First-principles data

We ran one-shot HSE06 on r2SCAN+rVV10 orbitals and geometries on an unsupported 8-cation-layer (011) slab cleaved from ferroelectric o-Hf0.5Zr0.5O2 (Pca21) (polar axis c, Hf and Zr in alternate planes, with 1 H2O taken up on each face and 1 × (H⁺ taken off on the positive face and H⁺ added on the negative face) per 37 Å² cell) (remark: not checked against measurements; sensitive to the arrangement of H; the k-mesh can miss a band edge) and found that its electron affinity from the bulk CBM at the positive polar surface is 2.35 eV and its electron affinity (EA) based on the bulk conduction band edge, on the face with negative polarisation charge is 2.09 eV.

We ran r2SCAN on HSE06 geometries on a N interstitial (N_i) in alpha-aluminum(III) oxide in R-3c (charge +2, spin 1/2, about C1 symmetry, nucleus: Al with 6 O at 1.81 to 2.03 Å, 2.55 Å from the atom with the most spin) (remark: a lower, rearranged state exists) and found that its ²⁷Al quadrupolar coupling constant is 3.95 MHz and its Voronoi spin population of the atom is 0.007 electrons.

When CH3NHCHCH adsorbed on Co/Si-terminated CoSi(100) is calculated with RPBE//rev-vdW-DF2 (remark: the same calculation in rev-vdW-DF2 missed its lab check), the formation energy relative to CH4(g), NH3(g) and H2(g) is 3.79 eV.

When Hf3Te2 in I4/mmm (r2SCAN structure) is calculated with HSE06 + Boltzmann transport with a constant mean free path (remark: not checked against measurements; without dispersion, so weakly bound layers or chains may lie too far apart), the [ρ(B) − ρ(0)]/ρ(0) (orbital, B ⊥ J, mean of three axes, Bλ = 100 T nm) is 0.96 %, the [ρ(B) − ρ(0)]/ρ(0) (orbital, B ⊥ J, mean of three axes, Bλ = 1000 T nm) is 38 %, the orbital LMR at B × MFP = 100 T nm (mean of three axes) is 0.28 % and the orbital LMR at B × MFP = 1000 T nm (mean of three axes) is 12 %.

We ran HSE06 on r2SCAN geometries on an O atom (bonded to 2 Ga and 2 Zn; 3.98 Å from the defect) at interstitial H (charge -1; as a hydroxyl; nearest metals Ga at 2.3 Å, Ga at 2.5 Å, In at 2.7 Å, In at 2.9 Å and Ga at 2.9 Å) in InGaZnO4 (amorphous, quench rate = 3 K/ps) (remark: such values missed their lab check; a learned potential made the glass; it may ionize in a larger cell; metals trap two of the electrons, and in HSE06 such forms are almost never as stable as charge +1; includes a lasting rearrangement of the glass) and found that its NQCC C_Q for ¹⁷O is 3.53 MHz.

When a Ru interstitial (Ru_i) in 2H-molybdenum(IV) selenide in P63/mmc (with the pure elements as reservoirs) is calculated with rev-vdW-DF2 with HSE06 band edges (remark: a lower state may be missing; not checked against measurements), the formation energy with the Fermi level at midgap is 3.55 eV and the ground-state defect charge for E_F − E_V = E_g/2 is -1 e.

We ran r2SCAN+rVV10//rev-vdW-DF2 on Ni(tmeda)Cl2 adsorbed on Al/Ni-terminated NiAl(110) precovered with 6.1 Cl per nm² (1.64 nm² cell, tmeda: tetramethylethylenediamine) (remark: the same calculation in rev-vdW-DF2 missed its lab check on clean surfaces; the search may have missed a lower arrangement of the layer; may be bound too weakly, as this method favours another spin) and found that its surface binding energy of the adsorbate, E_b (negative if bound) is -1.47 eV and its shift in adsorption energy vs. the clean surface (positive if weaker) is -0.03 eV.

When a surface Ru atom (bonded to H, 6 Al and 4 Ru, and to C and Hf of the adsorbate; 0.2 Å above the adsorbate-free surface's top heavy atom) beside reacted HfCp(NMe2)3 (split into C11H22HfN3 (on Al and Ru) and H (on Ru)) on clean RuAl(110) surface (coverage 1.00 per nm²) is calculated with r2SCAN+rVV10 (remark: other products may be lower), the Ru-H bond distance is 1.65 Å, the min. Ru-Al bond distance is 2.56 Å, the longest Ru–Al bond is 2.69 Å, the lower end of the Ru–Ru bond-length range is 2.94 Å, the max. Ru-Ru bond distance is 3.11 Å and the r(Ru_surf–C_ads) is 2.21 Å.

When the gas-phase reaction SiCl2(CH3)2 → SiCl(CH2)(CH3) + HCl is calculated with PBE0-D3(BJ), the ν_imag of the transition state (magnitude) is 655 cm⁻¹, the d_TS(C-H), breaking bond is 1.594 Å, the d_TS(Si-Cl), breaking bond is 3.047 Å and the transition-state Cl–H distance for the bond being formed is 1.482 Å.

When AlH(CH3)2 adsorbed on Al-terminated γ-TiAl(110) is calculated with detailed balance with unit sticking on optB88-vdW//rev-vdW-DF2 (remark: the same calculation in rev-vdW-DF2 missed its lab check on binding energies), the log10 of the rate constant for desorption in s⁻¹ at 200 °C is 2.5, the log10 of the rate constant for desorption in s⁻¹ at 300 °C is 5.1 and the log10 of the rate constant for desorption in s⁻¹ at 400 °C is 7.0.

We ran PBEsol ΔSCF on r2SCAN geometries on substitutional B (B_C) in cubic diamond (carbon) (charge -1, atom: C with 3 C at 1.53 Å and 1 B at 1.58 Å, 1.6 Å from the defect) (remark: such values missed their lab check) and found that its C 1s BE shift vs. pristine crystal is -2.16 eV.

When the etch step (*Si)2(*SiH)SiH + HCl(g) → (*Si)2SiHCl + *SiH2 (HCl breaking the Si-Si dimer bond; doped with As; As in place of a subsurface Si, two bonds from the site) on hydrogen-passivated Si(100)-2×1 surface with one hydrogen atom on each dimer atom (1.18 nm² cell) is calculated with transition-state theory on r2SCAN+rVV10 (remark: this method missed its lab check on barriers; a state is metallic, and so sensitive to the k-mesh; for very heavy doping, and the dopant's effect is uncertain by about 0.1 eV), the log10 of the forward rate per vacant site (s⁻¹) from the gas at a reactant partial pressure of 1 Torr and 25 °C is -12.4, the log10 of the forward rate per vacant site (s⁻¹) from the gas at a reactant partial pressure of 1 Torr and 250 °C is -5.4, the log10 of the forward rate per vacant site (s⁻¹) from the gas at a reactant partial pressure of 1 Torr and 600 °C is -1.4 and the log10(k/s⁻¹) for barrier crossing from the adsorbed state at 25 °C is -5.6.

When the surface reaction HCOOH_ads → HCOO_ads + H_ads on single-crystal Cu(111) is calculated with RPBE//rev-vdW-DF2, the saddle-point energy with respect to the gaseous reactant is 0.84 eV.

When an O atom (bonded to 1 Ga and 2 Zn at 1.84 to 2.03 Å) in amorphous GaZnO_x (Ga/Zn = 1/1) (defect-free, quenched sample 1) is calculated with r2SCAN with semicore states (remark: such values missed their lab check; a learned potential made the glass), the NQCC C_Q for ¹⁷O is 3.69 MHz.

When the O vacancy (V_O) in monoclinic zirconium(IV) oxide in P21/c (in its lowest form at each charge) is calculated with r²SCAN (remark: the supercell may bias an open shell's anisotropy; not checked against measurements), the dE_f/dε_∥ ((001) biaxial strain, tension positive, charge state +1, E_F = E_VBM) is 41 meV/% and the formation energy change per unit tensile strain under [100] uniaxial stress, q = +1, E_F at the valence band maximum is 32 meV/%.

We ran RPBE on a single W adatom on Ru(0001) under 1.5% of biaxial tension (remark: not checked against measurements) and found that its E_a for hopping along the fast-diffusion direction is 0.594 eV.